crystal & case & functional & remark & result \\
\hline
freestanding (010)-oriented Hf$_{0.5}$Zr$_{0.5}$O$_{2}$ thin film 6 cation layers thick, cut from the ferroelectric orthorhombic Pca2_1 phase & polar axis c, Hf and Zr in alternate planes, 2×1 cell, bare, doped with 1 Si for Hf per 53 Å² cell, dopants in the middle layers & one-shot HSE06 on r2SCAN+rVV10 orbitals and geometries & not checked against measurements & Si dopant formation energy with α-cristobalite as the source and m-HfO$_{2}$ as the sink 1.084 eV per Si \\
freestanding (010)-oriented HfO$_{2}$ thin film 6 cation layers thick, cut from the ferroelectric orthorhombic Pca2_1 phase & polar axis c, 2×1 cell, bare, doped with 1 Si for Hf per 53 Å² cell, dopants in the second cation layer at the face with the higher vacuum level before doping & PBEsol on r2SCAN+rVV10 geometries & not checked against measurements & Si dopant formation energy with α-cristobalite as the source and m-HfO$_{2}$ as the sink 0.426 eV per Si; doping-induced shift in the vacuum-level offset (high-E$_{vac}$ side minus low-E$_{vac}$ side, as assigned before doping) -0.25 eV \\